Task: estimate the HSE06 result for the (100) surface of Mg4Sn3 [Immm] (8.1 Å film).
Answer: work function Φ 3.56 eV

Task: estimate the r2SCAN+D3(BJ) result for a molybdenum-on-indium substitution in beta-InSe [P6_3/mmc] (substitution level 1/16).
Answer: substitution energy 2.81 eV